Computed values

A vacancy of O in monoclinic HfO2 in P21/c (in its lowest form at each charge) was studied in DFT-r2SCAN (remark: the supercell may bias an open shell's anisotropy; not checked against measurements), where its strain derivative of the defect formation energy, dE_f/dε, for biaxial tension in the (001) plane, q = +1, E$_{F}$ at the VBM equals 40 meV/% and its formation energy strain slope, uniaxial tension ∥ [100], q = +1, E$_{F}$ − E$_{VBM}$ = 0 equals 35 meV/%.
Within DFT-r2SCAN, a vacant aluminum site complexed with silicon substituting for aluminum in alpha-Al$_{2}$O$_{3}$ in #167 (lowest-energy structure taken separately for each charge) (remark: the supercell may bias an open shell's anisotropy; not checked against measurements) is found to have a dE_f/dε for biaxial strain in the (001) plane, tension positive, q = 0 of 115 meV/%, a lowest slope of formation energy vs. tensile strain among defect orientations, uniaxial stress along [100], charge 0 of 41 meV/% and a strain sensitivity of the defect formation energy under [100] uniaxial tensile stress, signed maximum over orientations (q = 0) of 41 meV/%.
Within DFT-r2SCAN, a fluorine interstitial defect complexed with nitrogen substituting for oxygen in InGaZnO$_{4}$ in #10 (ordered cation distribution, stable (not metastable) configuration for each charge state) (remark: the pair may not be bound; the supercell may bias an open shell's anisotropy; not checked against measurements) is found to have a strain derivative of the defect formation energy, dE_f/dε, for biaxial tension in the (001) plane, q = -1, E$_{F}$ at the VBM of -190 meV/% and a formation energy strain slope, uniaxial tension ∥ [100], q = -1, E$_{F}$ − E$_{VBM}$ = 0 of -35 meV/%.